PBEsol run on monoclinic gallium(III) oxide, chromium atom occupying a gallium lattice site (CrGa), octahedrally coordinated Ga site, +1 charge state, spin with 2 unpaired electrons (remark: its small supercell probably lowers the symmetry) finished: nearest-neighbor Cr–O distance = 1.85 Å, chromium–oxygen separation for the 2nd to 3rd closest neighbouring oxygen atoms = 1.87 Å, d(Cr–O) for the 4th nearest O atom = 1.97 Å, distance from Cr to each of its 5th through 6th closest O neighbors = 2.02 Å
optB86b-vdW run on van der Waals heterostructure of monolayer SnS₂ on polar monolayer In₂Te₃ (α-In₂Se₃ structure), 2×2/√3×√3 supercell rotated by 30°, polar layer strained to match, change as the dipole flips from pointing away from SnS₂ to pointing toward it (remark: not checked against measurements; rough, as the gap is nearly or fully closed; sensitive to the choice of valence shells) finished: area-normalised change in total energy = -0.92 meV/Å^2
HSE06 run on hafnon (hafnium silicate), copper atom occupying a silicon lattice site (CuSi) (remark: less sure for a partly filled d or f shell; the host's gap may be too narrow; this method missed its lab check) finished: (3-/2-) defect level above the top of the valence band = 5.66 eV, (3-/2-) defect level below the bottom of the conduction band = 1.58 eV
harmonic transition-state theory on optB88-vdW//rev-vdW-DF2 run on reaction Ru(chd)(CO)3* → Ru(cyclo[CH2CHCHCHCHCH])(CO)3* + H* on Ru(10-15), chd: 1,3-cyclohexadiene (remark: the same calculation in rev-vdW-DF2 missed its lab check on barriers; the barrier may be far too high, as the path may not begin at the reactant's lowest pose; it probably has a faster way to split) finished: log10 k_fwd (s⁻¹) at 200 °C = -0.5, log10 k_fwd (s⁻¹) at 300 °C = 1.7, log10 k_fwd (s⁻¹) at 400 °C = 3.3
HSE06 run on cubic boron nitride, manganese atom occupying a boron lattice site (MnB), charge +1, spin 1/2, about D2d symmetry, nucleus: B with 4 N at 1.55 to 1.57 Å, 4.44 Å from the atom with the most spin, mean of 4 alike finished: C_Q(¹¹B) = -0.16 MHz, net unpaired spin inside the atomic Voronoi polyhedron = 0.000 electrons
ωB97M-V//r²SCAN+rVV10 run on Cl-terminated m-HfO₂(-111) (9.2 Cl nm⁻²), reaction Hf(tfac)4* → Hf vacancy + Hf(tfac)4(g) (tfac = trifluoroacetylacetonate) at a top Hf atom (originally bonded to 4 O and 3 Cl), surface area of 1.31 nm² per cell (remark: not checked against measurements; crowded by its periodic images; includes the strain of a crowded layer; may include a rearrangement of the surface) finished: ΔE_des of the etch product = 1.79 eV
r²SCAN run on interstitial H near the interface of SiO2 on relaxed Si0.25Ge0.75(001), 1.2 Å deep in the amorphous SiO₂ measured from interface #2, number of bonds: 1 to Ge for charge +1 e, 1 to Si for charge -1 e (remark: one site in one model; one charge is only metastable; its rebonding leaves an atom further out short of a bond; its depth differs with its charge; the same calculation in HSE06 missed its lab check) finished: (+1/-1) charge transition level above the VBM of Si₀.₂₅Ge₀.₇₅ = -0.02 eV, (0/-1) charge transition level above the VBM of Si₀.₂₅Ge₀.₇₅ = -0.05 eV
r²SCAN run on amorphous Ga-Zn oxide (Ga:Zn = 2:1), O atom (bonded to 1 Ga and 2 Zn; 2.91 Å from the defect) at an O vacancy (charge 0; the missing O was bonded to 2 Ga and 1 Zn; nearest metals Ga at 1.6 Å, Zn at 1.8 Å, Ga at 2.3 Å, Ga at 2.5 Å and Zn at 3.4 Å) (remark: such values missed their lab check; a learned potential made the glass; the sign means little, as η is near 1) finished: nuclear quadrupole coupling constant C_Q of ¹⁷O = 4.35 MHz, quadrupolar asymmetry parameter η_Q = 0.98
ωB97M-V//ωB97X-D3(BJ) run on gaseous BMe2(dmae), name: (2-dimethylaminoethoxy)dimethylborane (remark: not checked against measurements) finished: vertical ionisation energy (VIE) = 8.56 eV, adiabatic ionization energy (cation is a weakly bound complex of fragments) = 7.66 eV
r²SCAN with half a core hole run on amorphous Ga-Zn oxide (Ga:Zn = 1:1), O atom (neighbours Ga at 1.83 Å (which has 4 O), Ga at 1.86 Å (4 O), Zn at 1.91 Å (4 O)), defect-free, quenched sample 7, 1 eV broadening, energy scale calibrated to ZnO's measured peak (remark: not checked against measurements; a learned potential made the glass) finished: O K-edge XAS peak cross-section (1st of 2 peaks) = 1.47 Mb, O K-edge absorption cross section at the 2nd of 2 peaks = 0.51 Mb
r²SCAN run on substitutional Al on the Si site near the interface of SiO₂ on the polar faces of Al₀.₂₅Ga₀.₇₅N, 5.7 Å into the amorphous SiO2 from interface 2, the N face, (000-1), of Al0.25Ga0.75N against SiO2, at a site bonded to 4 O, Fermi level at the VBM of Al0.25Ga0.75N, against fcc Al and Si (remark: one site in one model; not checked against measurements) finished: ΔE_f, charge state +1 = 2.71 eV, ΔE_f, charge state 0 = 2.16 eV, ΔE_f, charge state -1 = 2.50 eV
PBEsol (partly with r²SCAN force constants) + T-matrix and Boltzmann transport run on indium gallium zinc oxide [R3m, rhombohedral], tungsten atom occupying a zinc lattice site (WZn), orientationally averaged, ordered configuration, +4 charge state, without scattering by free carriers (remark: the same calculation in r2SCAN missed its lab check on dopants that give free carriers; the defect's scattering is probably a little low; the real, disordered material conducts heat much less well) finished: defect concentration giving Δκ_L/κ_L,0 = −10% at room temperature = 1.1e+19 cm^-3, defect concentration giving Δκ_L/κ_L,0 = −50% at room temperature = 2.4e+20 cm^-3